First-principles data

Task: estimate the r2SCAN result for HoBiO3 (space group R3c).
Answer: energy of the self-trapped electron level below the conduction band edge 2.64 eV and self-trapping energy of the electron polaron 0.73 eV